Crystal	Symmetry	Method	Remark	Mixing enthalpy with respect to C2 Pb3Si3N8 and C2 Hf3Si3N8 [meV per atom]
PbHf2Si3N8	C2, No. 5	PET-MAD-S 1.6 (machine-learned potential)	doubtful: the cell and its end members may not have kept one structure	21.48